compound & system & theory & remark & result \\
\hline
a bilayer of BiTeI (Te-Bi-I from the bottom) in AbC AcB stacking & sites lettered from the bottom, anions in capitals & r2SCAN+rVV10 & - & interlayer separation measured between the facing planes of atoms 3.338 Å; interlayer shear phonon frequency with the layers treated as rigid 10.7 1/cm; rigid-layer compressional mode frequency 21.0 1/cm \\
bilayer of GaSe-type GaInS2 (S-In-Ga-S from the bottom) on PtSe2 in AbC AccA stacking & stacking listed bottom to top, anions in uppercase, layers strained to a common in-plane lattice constant & LDA & not checked against measurements & interlayer separation measured between the facing planes of atoms 2.779 Å; Δφ (electrostatic potential in vacuum, above minus below) 471.9 mV; interlayer shear phonon frequency with the layers treated as rigid 18.3 1/cm; rigid-layer compressional mode frequency 27.8 1/cm \\
a bilayer of SnSSe (Se-Sn-S from the bottom) on ZrSe2 in AbC AbC stacking & sites lettered from the bottom, anions in capitals, strained to a common lattice & rev-vdW-DF2 & not checked against measurements; sensitive to the choice of valence shells & interlayer separation measured between the facing planes of atoms 2.986 Å \\
bilayer of CdI2-type ZnCl2 on HfS2 in parallel AbC AbC stacking (sites lettered from the bottom) & stacking listed bottom to top, anions in uppercase, layers strained to a common in-plane lattice constant & rev-vdW-DF2 & not checked against measurements & interlayer separation measured between the facing planes of atoms 3.014 Å; Δφ (electrostatic potential in vacuum, above minus below) 77.3 mV; interlayer shear phonon frequency with the layers treated as rigid 17.5 1/cm; rigid-layer compressional mode frequency 34.8 1/cm \\
a bilayer of α-In2Se3-type In2Te3 (fourfold side up) on α-In2Se3-type In2Te3 (fourfold side down) midway between AbBcA BaCcB and AbBcA CbAaC stacking & sites lettered from the bottom, anions in capitals & optB86b-vdW & not checked against measurements; a layer's own planes slip at some shifts, so it may keep its form only by symmetry; sensitive to the choice of valence shells & interlayer separation measured between the facing planes of atoms 3.158 Å \\
WSSe/WSSe bilayer (AbA BcB, bottom layer S-W-Se, top layer Se-W-S, both read upward) & layers pressed together at 4 GPa, registry given from bottom to top, anions as capital letters & optB86b-vdW & not checked against measurements; sensitive to the choice of valence shells & interlayer separation measured between the facing planes of atoms 2.899 Å \\
a bilayer of SnSSe (S-Sn-Se from the bottom) on SnS2 in AbC AbC stacking & sites lettered from the bottom, anions in capitals, strained to a common lattice & r2SCAN+rVV10 & not checked against measurements & interlayer separation measured between the facing planes of atoms 3.019 Å; Δφ (electrostatic potential in vacuum, above minus below) 303.1 mV; interlayer shear phonon frequency with the layers treated as rigid 18.9 1/cm; rigid-layer compressional mode frequency 29.9 1/cm; electron transfer from the bottom layer to the top layer 0.05 ×10¹² cm⁻² \\